When hafnium incorporated on the vanadium sublattice in vanadium nitride V2N (P-31m, No. 162) is calculated with r²SCAN, the q_Bader(Hf) is 1.33 e, the atomic magnetic moment of hafnium is 0 μB, the relaxation volume ΔV_rel is 7.3 Å³ and the minimum Hf-N distance is 2.10 Å.

When a surface Hf atom (bonded to 5 O, and to O of the adsorbate; 2.0 Å below the adsorbate-free surface's top heavy atom) beside intact adsorbed EtOH on bare amorphous HfO2 (coverage 0.84 per nm²) is calculated with r²SCAN on r²SCAN+rVV10 geometries (remark: one small patch, and a learned potential made the glass; at best metastable, as a reacted form is lower), the ground-state partial charge on Hf from Bader analysis is 2.61 e and the Bader charge on Hf in the core-hole state, including the charge of the hole is 2.75 e.

We ran r²SCAN on r²SCAN+rVV10 geometries on a Hf atom (in C6H17HfN2O; bonded to 2 N and O, and to 2 O of the surface) of the adsorbed product of the step O-Hf(NEtMe)3* + H2O → O-Hf(NEtMe)2(OH)* + HNEtMe (earlier: Hf(NEtMe)4 binds at O-H and loses NEtMe as HNEtMe) on non-crystalline Ta2O5 carrying 4.7 OH per nm² of surface (coverage 0.79 per nm²) (remark: one small patch, and a learned potential made the glass; the surface is metastable, as it has a lower form; the product may have lower forms) and found that its ground-state partial charge on Hf from Bader analysis is 2.49 e, its Bader charge on Hf in the core-hole state, including the charge of the hole is 2.56 e and its Bader electrons gained by the adsorbate upon core-hole creation (overestimates the charge transfer) is 0.26.

We ran r²SCAN on a Hf atom (bonded to 6 O at 2.06 to 2.25 Å and 1 H at 2.15 Å; bonded to the added H; 2.7 Å into the monoclinic HfO2(010) from the electrode's outer plane) at interstitial H (1.3 Å outside the electrode's outer plane) in a stack of monoclinic HfO2(010) between W(110) electrodes with 5.6 more O per nm² (remark: one small model of the interface) and found that its Bader partial charge q of hafnium (ground state) is 2.56 e and its electron gain on the core-hole atom in bands within about 1 eV of the Fermi level is 0.49.

We ran r²SCAN on hafnium incorporated on the zirconium sublattice next to yttrium incorporated on the zirconium sublattice in monoclinic ZrO2 (charge -1, atom: Hf with 7 O at 2.06 to 2.23 Å, part of the defect) and found that its ground-state q_Bader(Hf) is 2.65 e.

We ran r²SCAN on r²SCAN+rVV10 geometries on a Hf atom (bonded to 4 N, and to C of the surface) of intact adsorbed Hf(NMe2)4 on bare 4H-SiC(11-20) (coverage 0.93 per nm²) (remark: partly dissociated, with a bond stretched by over 18%; less sure, as electrons probably drifted into a level that the hole pulls down) and found that its Bader charge on Hf in the core-hole state, including the charge of the hole is 2.20 e and its Bader electrons gained by the adsorbate upon core-hole creation (overestimates the charge transfer) is 0.52.

When a Hf atom (bonded to 4 N, and to O of the surface) of intact adsorbed Hf(NEtMe)4 on bare bixbyite In2O3(111) (coverage 0.56 per nm²) is calculated with r²SCAN on r²SCAN+rVV10 geometries, the ground-state partial charge on Hf from Bader analysis is 2.40 e, the Bader charge on Hf in the core-hole state, including the charge of the hole is 2.38 e and the Bader electrons gained by the adsorbate upon core-hole creation (overestimates the charge transfer) is 0.24.

When an oxygen divacancy in HfSiO4 (I41/amd, No. 141) (charge -2) is calculated with r²SCAN (remark: the vacancy's electrons may be shared out unevenly), the net atomic charge from Bader analysis for one Hf atom 1.3 Å from the center of the defect is 2.02 e, the average net Bader charge of 2 silicon atoms at a distance of 2.0 Å from the defect centre is 1.69 e, the average net Bader charge of 2 oxygen atoms at a distance of 2.3 Å from the defect centre is -1.48 e, the net atomic charge from Bader analysis for one O atom 2.8 Å from the center of the defect is -1.45 e, the net atomic charge from Bader analysis for one Hf atom 2.8 Å from the center of the defect is 2.58 e and the net atomic charge from Bader analysis for one O atom 3.0 Å from the center of the defect is -1.46 e.

We ran r²SCAN on hafnium diffusing by the vacancy mechanism in Nb-Al compound NbAl3 (I4/mmm, No. 139) (on Al's site, paired with a vacancy of Al) and found that its QTAIM charge of Hf in the ground-state configuration is 0.82 e, its Hf magnetic moment in the lowest-energy configuration is 0 μB, its defect relaxation volume in the ground state is 6.4 Å³, its minimum Hf-Nb distance in the ground state is 2.79 Å and its minimum Hf-Al distance in the ground state is 2.86 Å.

We ran r²SCAN on hafnium incorporated on the aluminum sublattice in Ru-Al compound Ru2Al3 (I4/mmm, No. 139) (the lowest of the inequivalent sites) and found that its q_Bader(Hf) is 1.62 e, its atomic magnetic moment of hafnium is 0 μB, its relaxation volume ΔV_rel is 7.9 Å³, its minimum Hf-Ru distance is 2.70 Å and its minimum Hf-Al distance is 2.85 Å.

When a Hf atom (bonded to 4 O, and to Ru of the surface) of intact adsorbed Hf(OtBu)4 on clean (0001) surface of ruthenium (coverage 0.63 per nm²) is calculated with r²SCAN on r²SCAN+rVV10 geometries, the ground-state partial charge on Hf from Bader analysis is 2.28 e, the Bader charge on Hf in the core-hole state, including the charge of the hole is 2.11 e and the Bader electrons gained by the adsorbate upon core-hole creation (overestimates the charge transfer) is 1.01.

When a Hf atom (bonded to 7 O at 2.05 to 2.40 Å and 1 F at 2.69 Å; bonded to the added F; 3.2 Å into the monoclinic HfO2(010) from the electrode's outer plane) at interstitial F (0.6 Å outside the electrode's outer plane) in a stack of TiN(001)/monoclinic HfO2(010)/TiN(001) capacitor with excess oxygen (7.5 atoms/nm²) is calculated with r²SCAN (remark: one small model of the interface; includes a wider rearrangement of the stack; atoms move off their sites), the Bader partial charge q of hafnium (ground state) is 2.71 e and the electron gain on the core-hole atom in bands within about 1 eV of the Fermi level is 0.08.

When a Hf atom (bonded to 1 H at 1.97 Å and 5 O at 1.99 to 2.26 Å; bonded to the added H; 3.2 Å into the monoclinic HfO2(001) from the electrode's outer plane) at interstitial H (1.8 Å into the monoclinic HfO2(001) from the electrode's outer plane) in a stack of TaN(001)/m-HfO2(001)/TaN(001) MIM structure is calculated with r²SCAN (remark: one small model of the interface; the stack has a lower, rebuilt form), the Bader partial charge q of hafnium (ground state) is 2.64 e and the electron gain on the core-hole atom in bands within about 1 eV of the Fermi level is 0.80.

When hafnium diffusing by the vacancy mechanism in Ir-Al compound IrAl (Pm-3m, No. 221) (starting from Hf on Ir's site and a vacancy of Ir, whose lowest pair has Hf moved to Al's site) is calculated with r²SCAN, the Bader charge on Hf at the saddle point is 1.50 e, the magnetic moment of Hf at the transition state is 0 μB, the defect relaxation volume in the saddle-point configuration is 13.4 Å³, the shortest Hf-Ir interatomic distance at the saddle point is 2.67 Å and the shortest Hf-Al interatomic distance at the saddle point is 2.71 Å.

When a Hf atom (in Cl3Hf; bonded to 3 Cl, and to 2 S of the surface) of the adsorbed product of the step S-H* + HfCl4 → S-HfCl3* + HCl on Ge(100)-(2×1), with one SH and one H on each dimer, and every SH on the same side of the row (coverage 0.78 per nm²) is calculated with r²SCAN on r²SCAN+rVV10 geometries (remark: the product may have lower forms; less sure, as electrons probably drifted into a level that the hole pulls down), the Bader charge on Hf in the core-hole state, including the charge of the hole is 2.16 e and the Bader electrons gained by the adsorbate upon core-hole creation (overestimates the charge transfer) is 0.60.

When a Hf atom (bonded to 4 O, and to 3 O of the surface) of intact adsorbed Hf(OEt)4 on non-crystalline Al2O3 carrying 7.2 OH per nm² of surface (coverage 0.45 per nm²) is calculated with r²SCAN on r²SCAN+rVV10 geometries (remark: one small patch, and a learned potential made the glass; the surface is metastable, as it has a lower form; a bond of the surface opens), the ground-state partial charge on Hf from Bader analysis is 2.63 e, the Bader charge on Hf in the core-hole state, including the charge of the hole is 2.75 e and the Bader electrons gained by the adsorbate upon core-hole creation (overestimates the charge transfer) is 0.23.